First-principles data

L12 TiZn3, ε_[110] = -1%, uniaxial | LDA | DOS near EF (about ±0.2 eV) 0.739 states/eV per atom | mean magnitude of the group velocity on the Fermi surface 3.567 10⁵ m/s | E(ε) − E(0) 0.406 meV atom⁻¹ | uniaxial stress (tension positive) -0.923 GPa
C1 Hf2 Mo2 N3 (#187), ε_[11-20] = -3%, uniaxial | PBEsol | DOS near EF (about ±0.2 eV) 0.485 states/eV per atom | E(ε) − E(0) 13.04 meV atom⁻¹ | uniaxial stress (tension positive) -12.57 GPa